Calculated properties

crystal  space group  system  functional  result
PbN3Br  Pnma  -  r²SCAN+rVV10  m_h* (harmonic average over directions) 0.708 m_e
MgCd3Hg4Se8  C2  -  r2SCAN  m_h* (harmonic average over directions) 0.714 m_e
K2NaI3  Immm  -  PBEsol  m_h* (harmonic average over directions) 0.927 m_e; VRH shear modulus G 6.89 GPa; E_Hill 17.69 GPa; Hill-averaged Poisson ratio 0.284; aggregate compressional wave velocity V_P 2.597 km/s
Y4Ag4Se3STe4  Pm  -  r²SCAN+D3(BJ)  m_h* (harmonic average over directions) 0.797 m_e; YAgSeTe–YAgSTe mixing energy (R-3m endmembers as reference) 3.440 meV atom⁻¹
Ga2SiTe  I-42d  -  r2SCAN  m_h* (harmonic average over directions) 0.166 m_e; VRH shear modulus G 35.57 GPa; E_Hill 88.38 GPa; C11 90.71 GPa; C12 40.48 GPa; C13 40.00 GPa
CuTeSeCl  P21/c  sheet, 2L  LDA  m_h* (harmonic average over directions) 1.251 m_e
GaAl2As3  Pmn21  -  r²SCAN+SOC  m_h* (harmonic average over directions) 0.212 m_e
Al4PAs2Sb  I-4  -  mTASK  m_h* (harmonic average over directions) 0.314 m_e
MgCu2SiSe4  I-42m  -  PBEsol  m_h* (harmonic average over directions) 0.314 m_e; VRH shear modulus G 24.06 GPa; E_Hill 64.57 GPa; C11 90.61 GPa; C12 61.71 GPa
MgZn2Cd3S2Se4  Cm  -  r2SCAN  m_h* (harmonic average over directions) 0.383 m_e; MgZn5S2Se4–MgCd5S2Se4 mixing energy (Cm endmembers as reference) 1.973 meV atom⁻¹
Pb2Ta2O7  C2/m  -  PBEsol  m_h* (harmonic average over directions) 0.739 m_e
YAlN2  Pna21  -  r2SCAN  m_h* (harmonic average over directions) 1.106 m_e